Calculated properties

GaAl₂BN₄ in I4̄, external pressure of 2 GPa; hybrid DFT (HSE06); calculated VBM–CBM gap: 4.37 eV
D019 Fe₃Ga, (101̄0) in-plane biaxial strain of +1.6%, no out-of-plane cell relaxation; DFT (PBEsol) (remark: without LO-TO splitting); highest phonon wavenumber at q = 0 (without LO–TO splitting): 291 cm⁻¹
IrPdSi in F4̄3m; DFT (PBEsol); C44: 59.49 GPa; Drude plasma energy ħω_p averaged over directions: 7.079 eV; ⟨ρλ⟩ (orientational average): 9.264 10⁻¹⁶ Ω m²; Voigt-Reuss-Hill Poisson ratio ν_VRH: 0.338; longitudinal sound velocity vl (polycrystalline): 5.288 km/s; transverse wave speed cT in a polycrystalline solid: 2.615 km/s
Y₂RuCo₃ in R3̄m; DFT (PBEsol); magnetic moment per atom: 0.37 Bohr magnetons per atom
TaV5W2 in I4/mmm; DFT (PBEsol); DOS near EF (about ±0.2 eV): 1.335 states/eV per atom; Hill shear modulus: 55.07 GPa; VRH Young's modulus: 152.9 GPa; C11: 341.9 GPa; C12: 168.7 GPa; C13: 172.6 GPa
Cd₂HgSeTe₂ in Cm; DFT (PBEsol); bulk modulus B: 44 GPa
Mg₃Sr₃As₄P₂ in P6̄2m; DFT (LDA); calculated VBM–CBM gap: 0.00 eV
CdPtSn₂O₆ in Cmmm, uniaxial [001] strain of +0.75%; DFT (r2SCAN); lowest zone-center optical phonon frequency (negative if imaginary): 64.14 cm⁻¹
SrCu₂SiSSe₃ in P1; MACE-MPA-0 (machine-learned potential); ΔHf: -0.77 eV/atom
BaSr3Te4 in Pm-3m; DFT (PBEsol); volume: 37.7 Å3/atom
BaYTe₂ in R3̄m; DFT (PBEsol); bulk modulus B: 48 GPa
BeHg3TeS3 in R3m; DFT (r2SCAN); volume: 24.8 Å3/atom
Mg3Zn3S2Se2Te2 in P1; r²SCAN+D3(BJ) (remark: doubtful); reciprocal of the direction-averaged inverse hole effective mass: 0.656 m_e
CuAg2SnTe4 in I-42m; SevenNet-l3i5 (machine-learned potential); C44: 17.08 GPa; Voigt-Reuss-Hill Poisson ratio ν_VRH: 0.366; longitudinal sound velocity vl (polycrystalline): 3.015 km/s; transverse wave speed cT in a polycrystalline solid: 1.388 km/s; elastic-constant Debye temperature TD: 146.6 K
Ca₆Se₃O₂ in C2/m, -1% isotropic strain within the (001) plane; GW (G₀W₀@HSE06); calculated VBM–CBM gap: 1.36 eV
Ir₂NiCoAl₄ in Cmmm; vdW-DF2; volume: 13.5 Å3/atom
YLaAl2O6 in R-3; DFT (r2SCAN); ΔHf: -3.41 eV/atom
CoGaSn in F4̄3m; DFT (PBEsol); C44: 45.11 GPa; Voigt-Reuss-Hill Poisson ratio ν_VRH: 0.332; longitudinal sound velocity vl (polycrystalline): 4.713 km/s; transverse wave speed cT in a polycrystalline solid: 2.364 km/s; elastic-constant Debye temperature TD: 308.6 K
K2PbSSe in P21/m; DFT (LDA) (remark: doubtful: it includes the strain energy of another functional's geometry); ΔHf: -0.91 eV/atom
SrLaNO in R3m; SCAN+rVV10 (remark: doubtful); reciprocal of the direction-averaged inverse hole effective mass: 1.712 m_e
Y₂Ag₅PtP₂ in Fmm2; DFT (r2SCAN); volume: 19.4 Å3/atom
ordered Y₂Si₁.₅Ge₀.₅O₇ in Pm; DFT (PBEsol) (remark: without LO-TO splitting); highest phonon wavenumber at q = 0 (without LO–TO splitting): 1004 cm⁻¹
ordered Mg₀.₈Zn₀.₂S₀.₆Se₀.₄ in R3m, -1% isotropic strain within the (0001) plane; DFT (PBEsol); total energy per atom referenced to zero strain: 1.506 meV atom⁻¹; mean in-plane stress (negative in compression): -1.049 GPa
CuGeAsSe in R3m; PET-MAD-S 1.6 (machine-learned potential); Hill shear modulus: 30.83 GPa; VRH Young's modulus: 80.03 GPa; C11: 110.3 GPa; C12: 48.36 GPa; C13: 36.70 GPa; C33: 131.0 GPa